{"formula": "IrNi7GeSi7", "sg": "Pm, No. 6", "case": "Mn-for-Ni substitution (site 3 of 7), with 14.3% manganese", "xc": "r2SCAN meta-GGA", "a-axis lattice constant [Å]": 5.268, "unit-cell parameter b [Å]": 3.228, "length of lattice vector c [Å]": 11.68, "⟨d⟩ from the doped site to its 10 NNs [Å]": 2.516, "per-atom volume change ΔV/V_0 [%]": -0.057}
{"formula": "LaYAl2O6", "sg": "Imm2, No. 44", "xc": "r2SCAN meta-GGA", "a-axis lattice constant [Å]": 5.297, "unit-cell parameter b [Å]": 7.481, "length of lattice vector c [Å]": 5.318}
{"formula": "HfSnO4", "sg": "Cmmm, No. 65", "case": "Bi-for-Sn substitution, 1/8 substitution", "xc": "r2SCAN meta-GGA", "a-axis lattice constant [Å]": 6.815, "unit-cell parameter b [Å]": 6.857, "length of lattice vector c [Å]": 3.220, "⟨d⟩ from the doped site to its 6 NNs [Å]": 2.205, "per-atom volume change ΔV/V_0 [%]": 1.507}
{"formula": "TeO3", "sg": "R-3c, No. 167", "case": "Mn-for-Te substitution, with 6.25% manganese", "xc": "r2SCAN meta-GGA", "a-axis lattice constant [Å]": 4.926, "length of lattice vector c [Å]": 13.05, "⟨d⟩ from the doped site to its 6 NNs [Å]": 1.852, "per-atom volume change ΔV/V_0 [%]": -0.965}
{"formula": "GaI2", "sg": "C2, No. 5", "xc": "HSE06 hybrid DFT", "a-axis lattice constant [Å]": 11.10, "length of lattice vector c [Å]": 7.266}
{"formula": "Ge4SiC", "sg": "I-4m2, No. 119", "case": "Sb-for-Ge substitution (next to 2 C and 2 Ge), 1/20 substitution", "xc": "r2SCAN meta-GGA", "a-axis lattice constant [Å]": 3.754, "length of lattice vector c [Å]": 15.97, "⟨d⟩ from the doped site to its 4 NNs [Å]": 2.484, "per-atom volume change ΔV/V_0 [%]": 2.059}
{"formula": "Sb2Se2Te", "sg": "R3m, No. 160", "case": "Ge-for-Sb substitution (next to 6 Se), 1/14 substitution", "xc": "r2SCAN+D3(BJ)", "a-axis lattice constant [Å]": 4.083, "length of lattice vector c [Å]": 29.59, "⟨d⟩ from the doped site to its 6 NNs [Å]": 2.870, "per-atom volume change ΔV/V_0 [%]": -1.311}
{"formula": "Mg3La2Pd2", "case": "(100)-oriented film, roughly 14 angstroms thick, using the ordered phase's crystallographic axes", "xc": "GGA-PBEsol", "a-axis lattice constant [Å]": 4.364, "unit-cell parameter b [Å]": 7.738, "average nearest-neighbour interatomic distance [Å]": 2.779, "thickness between the outermost atoms [Å]": 12.45}